Within HISS+SOC, a nanosheet of W$_{4}$MoS$_{6}$Te$_{4}$ in Cm, monoclinic (1-layer) (remark: doubtful) is found to have an ionization potential (IP) of 5.00 eV. The (110) surface of KPbF2Br in Cmcm (10.8 Å film) was studied in PBEsol, where its ionization potential (IP) equals 5.35 eV.